DFT results

Calculations on trigonal Ba2NI (P-3m1) with DD-r2SCANH with spin-orbit coupling yield an excess of the least direct gap over the band gap by DD-r2SCANH of 0.00 eV. With DD-r2SCANH with spin-orbit coupling, we obtain for monoclinic TlCsC4O4 (Cm) an excess of the least direct gap over the band gap by DD-r2SCANH of 0.19 eV. Calculations on monoclinic LiClF2 (C2) with DD-r2SCANH yield an excess of the least direct gap over the band gap by DD-r2SCANH of 0.10 eV. Calculations on tetragonal TlKCl2 (P4/mmm) with DD-r2SCANH with spin-orbit coupling yield an excess of the least direct gap over the band gap by DD-r2SCANH of 0.00 eV.